Calculated properties

Compound; System; Theory; Remark; Binding energy of the reactant to the surface (negative if bound) [eV]; Overall reaction energy (isolated reactants to isolated products) [eV]; Energy change on forming the adsorbed products from the separated reactants [eV]; E_des of the gaseous product [eV]
(111)-oriented silicon in which every top surface atom carries one H atom; etch step (*Si)SiH2(OH) + H2O(g) → *SiH + SiH2(OH)2(g) (H2O breaking the last Si-Si back bond), 1.15 nm² cell; rev-vdW-DF2//r2SCAN+rVV10; not checked against measurements; -0.37; -0.68; -0.85; 0.16